* Cs2AgAuI3Cl3 [Fmm2]: LDA (remark: doubtful: it includes the strain energy of another functional's geometry) mixing energy relative to Cs$_2$Au$_2$I$_3$Cl$_3$ and Cs$_2$Ag$_2$I$_3$Cl$_3$ in the Fmm2 structure 9.468 meV/atom